[r²SCAN] ScHfN2 (Fd-3m): density = 9.11 g/cm³, energy above competing phases = -3 meV/atom, cohesive energy = 7.10 eV/atom, states at Fermi level = 0.22 per eV per atom
[r²SCAN] Li7Pb2 (P-3m1): density = 4.63 g/cm³, energy above competing phases = -7 meV/atom, cohesive energy = 2.23 eV/atom, states at Fermi level = 0.22 per eV per atom [experimental value: Li7Pb2 (P321): density = 4.6 g/cm³]
[r²SCAN] BaBeGeO4 (Cm): density = 4.65 g/cm³, energy above competing phases = 13 meV/atom, cohesive energy = 5.64 eV/atom
[rev-vdW-DF2] AlGePo (R-3m): density = 5.66 g/cm³, energy above competing phases = -11 meV/atom, states at Fermi level = 0.01 per eV per atom
[r2SCAN+rVV10] Ba15SrTi16O48 (Cm): density = 5.98 g/cm³, energy above competing phases = 1 meV/atom, cohesive energy = 6.63 eV/atom
[r²SCAN] TiNb2ON4 (Cmcm): density = 5.08 g/cm³, cohesive energy = 6.50 eV/atom
[r²SCAN] RhAgH2 (R-3m): density = 9.51 g/cm³, cohesive energy = 3.25 eV/atom, states at Fermi level = 0.24 per eV per atom
[r2SCAN+rVV10] HgBO2 (C2): density = 6.11 g/cm³, energy above competing phases = 54 meV/atom, cohesive energy = 4.88 eV/atom
[r2SCAN+rVV10] LiAgBe4 (F-43m): density = 4.17 g/cm³, energy above competing phases = 6 meV/atom, cohesive energy = 3.43 eV/atom, states at Fermi level = 0.16 per eV per atom
[r²SCAN] Ti2CN (C2/m): density = 5.14 g/cm³, energy above competing phases = 7 meV/atom, states at Fermi level = 0.32 per eV per atom
[r2SCAN+rVV10] RbTa2O2Cl4 (Pmm2): density = 5.19 g/cm³, energy above competing phases = 162 meV/atom, cohesive energy = 5.25 eV/atom, states at Fermi level = 0.17 per eV per atom
[r2SCAN+rVV10] ScOBr (Cmcm): density = 3.68 g/cm³, energy above competing phases = 9 meV/atom, cohesive energy = 5.92 eV/atom
[r²SCAN] YNiSi (I41md): density = 5.39 g/cm³, energy above competing phases = -23 meV/atom, cohesive energy = 5.32 eV/atom, states at Fermi level = 0.63 per eV per atom
[r²SCAN] Ta2BC (Cmcm): density = 14.11 g/cm³, energy above competing phases = 46 meV/atom, cohesive energy = 8.17 eV/atom, states at Fermi level = 0.33 per eV per atom
[r2SCAN+D4] ScOI (P21/c): density = 4.53 g/cm³, energy above competing phases = 7 meV/atom
[r²SCAN] MgAlGe (P4/nmm): density = 3.71 g/cm³, energy above competing phases = 135 meV/atom, cohesive energy = 3.12 eV/atom, states at Fermi level = 0.33 per eV per atom